Q: What does DD-PBE0 give for interstitial O in amorphous In-Ga-Zn-O with an In:Ga:Zn atomic ratio of 3:2:1 (at a site where it rests at charge 0 as a peroxide ion, with O bonded to Zn at 2.10 Å, In at 2.13 Å, In at 2.37 Å, and O bonded to Ga at 2.08 Å, In at 2.27 Å, In at 2.58 Å) (remark: a learned potential made the glass; not checked against measurements, and a related check on crystals missed; a single hole may be bound too weakly; one site in one model)?
A: The U_eff is -1.14 eV.

Q: What does HISS give for an N vacancy near the pseudomorphic Al$_{0.25}$Ga$_{0.75}$N/GaN(0001) interface (3.6 Å into GaN from interface 2, N-polarity (000$\bar{1}$) face of GaN touching Al$_{0.25}$Ga$_{0.75}$N, 4 bonds to Ga) (remark: one site in one model; the same calculation in HSE06 missed its lab check)?
A: The U_eff = E(q+1) + E(q−1) − 2E(q) at q = +2 is -0.08 eV, the U_eff = E(q+1) + E(q−1) − 2E(q) at q = +1 is 2.73 eV and the U_eff = E(q+1) + E(q−1) − 2E(q) at q = 0 is 0.06 eV.

Q: What does TASK give for a Ga vacancy near the interface of Al2O3 on GaN(0001) (GaN (0001) Ga-face against Al$_{2}$O$_{3}$, interface 1, 0.8 Å into GaN, site bonded to 3 N + 1 O) (remark: one site in one model; includes a wider rearrangement of the stack; not converged with the cell's size; a broken-symmetry spin state; the same calculation in HSE06 missed its lab check)?
A: The U_eff = E(q+1) + E(q−1) − 2E(q) at q = -1 is 0.82 eV.

Q: What does HISS give for interstitial C near the interface of SiO$_{2}$ with the polar 4H-SiC faces, (0001) and (000-1) (6.1 Å into the 4H-SiC from interface 2, the C face, (000-1), of 4H-SiC against SiO2, bonded to 1 C + 2 Si at charge +2, bonded to 4 Si at charge -2) (remark: one site in one model; a lower state of another sort isn't counted; the same calculation in HSE06 missed its lab check)?
A: The U_eff = E(q+1) + E(q−1) − 2E(q) at q = +1 is 0.75 eV.

Task: estimate the HISS result for a molecule of O$_{2}$ occupying an interstice in an amorphous oxide of Ga and Zn in the atomic ratio 5:1 (site by a void, relaxed structure for q = 0: triplet O$_{2}$, zero metal coordination on each O) (remark: a learned potential made the glass; not checked against measurements, and a related check on crystals missed; one site in one model).
Answer: U_eff 0.50 eV

Task: estimate the HSE06 (relaxed in HSE06) result for (O$_{2}$)_i in amorphous In–Ga–Zn–O (In:Ga:Zn = 3:1:1) (site by a void, relaxed structure for q = 0: triplet O$_{2}$, zero metal coordination on each O) (remark: a learned potential made the glass; not checked against measurements, and a related check on crystals missed; one site in one model; includes a lasting rearrangement of the glass).
Answer: U_eff -0.07 eV

Task: estimate the DFT-r2SCAN result for a Si dangling bond (backed by three Si, a centre of the Pb family) near the interface of (111) silicon with a SiO$_{2}$ overlayer (d$_{int}$ = 0.8 Å (in Si, from interface #2)) (remark: one site in one model; the same calculation in HSE06 failed its lab check).
Answer: U_eff = E(q+1) + E(q−1) − 2E(q) at q = 0 0.86 eV

Task: estimate the DFT-r2SCAN result for interstitial O in amorphous In-Ga-Zn-O with an In:Ga:Zn atomic ratio of 5:1:3 (at a site where it rests at charge 0 as a peroxide ion, with O bonded to Ga at 1.92 Å, In at 2.46 Å, In at 2.61 Å, and O bonded to Zn at 2.11 Å, In at 2.15 Å) (remark: a learned potential made the glass; not checked against measurements, and a related check on crystals missed; a single hole may be bound too weakly; one site in one model).
Answer: U_eff 0.01 eV